aqueous [Ru(C4H4O6)(H2O)4]⁺, octahedral, doublet, ligand bound by 1 alcohol O and 1 carboxyl O, protonated at alcohol O and carboxyl O; ligand, in any protonation state: L-tartrate; B3LYP-D4/C-PCM with 12 explicit outer waters; mean bond length from Ru to the ligand's alcohol O 1.946 Å; mean Ru–O_carboxyl distance 2.058 Å; ⟨r(Ru–OH2)⟩ 2.085 Å; count of donated hydrogen bonds to outer-sphere water 8; H-bond count with outer waters (solute as acceptor) 5